Calculated properties

vdW-DF2 gives a (0001) film of Ni (about 10 Å thick, with Cu for the outermost Ni) a work function φ of 5.02 eV. DFT-PBEsol gives a (001) slab of tantalum titanium carbide (Ta2TiC3) (Immm) (9.4 Å film) a work function φ of 3.87 eV. DFT-PBE gives a δ2-molybdenum mononitride(10-10) slab (10.0 Å film) a work function φ of 4.11 eV. Experimentally, MoN (phase not stated) has a work function of 5.33 eV (capacitor top electrode material). DFT-PBEsol gives a (110) slab of Li3Cd intermetallic (Fm-3m) (13.9 Å film) a work function φ of 3.29 eV. optB86b-vdW predicts that a (100) film of IrSi (about 8 Å thick) has a work function φ of 5.17 eV. DFT (LDA) gives a FeB-type titanium monosilicide(010) slab (Pnma) (3.6 Å film) a work function φ of 4.49 eV. DFT-r2SCAN gives a L12 AuCu3(111) slab (Pm-3m) (4.3 Å film) (remark: doubtful: the k-mesh, or the interpolation on it, may be too coarse) a work function φ of 4.96 eV. DFT (LDA) predicts that a (001) film of Nb3Au2 (about 8 Å thick, with Hg for the outermost Au) has a work function φ of 4.89 eV.